DFT results

[DFT (PBEsol)] Al2 Ga3 In1 Sb6 [Pmm2]: transverse sound velocity v_t of the polycrystalline aggregate = 2.341 km/s, Debye characteristic temperature from elastic data = 250.2 K
[DFT-LDA] ZrSiC2 [P3m1] (remark: without LO-TO splitting): highest phonon wavenumber at q = 0 (without LO–TO splitting) = 774 cm^-1
[rev-vdW-DF2] Pb4AsI5 [C2/m]: formation enthalpy = -0.78 eV per atom
[DFT (PBEsol)] WRuCoPd [Pmmm]: net magnetic moment μ = 0.18 Bohr magnetons per atom
[PET-OMat-S (machine-learned potential)] LaHfGe [P4/nmm]: formation enthalpy = -0.59 eV per atom
[TPSS] K2 O6 Ru1 Zr1 [Fm-3m]: cell volume per atom = 13.1 Å^3/atom
[r2SCAN meta-GGA] H6 K2 Si1 [P-3m1]: a = 5.336 angstrom, c-axis lattice parameter = 4.472 angstrom, theoretical density = 1.691 g/cc, nearest-neighbor distance averaged over all atoms = 1.848 angstrom
[DFT-LDA] Ca2TiPbO6 [Fm-3m]: average electron effective mass = 0.39 m₀
[r2SCAN meta-GGA] Ru1 Ta1 V1 W1 [P4mm], ε_[110] = -3%, uniaxial: average transverse strain = 1.060 %
[PET-MAD-S 1.6 (machine-learned potential)] Br3 Cu2 I1 K6 [C2], at the lattice parameters of K6Au2IBr3: lowest optical phonon frequency at Γ (imaginary shown as negative) = 40.28 cm^-1
[HSE06 hybrid DFT] Al2 Ba2 Ge1 Si1 Zn4 [Amm2]: cell volume per atom = 22.0 Å^3/atom
[r2SCAN meta-GGA] Mg1 N1 O1 Sc1 [P4/mmm], at 6 gigapascals: cell volume per atom = 10.3 Å^3/atom